DFT results

GGA-PBEsol run on Ga5AlN5As (space group P3m1), neutral Ga vacancy (site 2 of 5), 48-atom cell, from the pure elements (remark: doubtful) finished: E_form = 3.31 eV
DFT-LDA run on WTiMo2S8 (space group Imm2), neutral W-on-Mo antisite, 24-atom cell, from the pure elements (remark: doubtful: it includes the strain energy of another functional's geometry) finished: E_form = 0.23 eV
HSE run on CuMnGaS3 (space group P1, no. 1), neutral sulfur vacancy (next to 1 Cu, 1 Ga and 2 Mn), supercell size: 36 atoms, reference: pure elements (remark: doubtful: it includes the strain energy of another functional's geometry) finished: E_form = 2.72 eV
TM run on Pt7Ni (space group Fm-3m, no. 225), neutral interstitial oxygen, supercell size: 32 atoms, reference: pure elements (remark: doubtful: it includes the strain energy of another functional's geometry) finished: E_form = 1.21 eV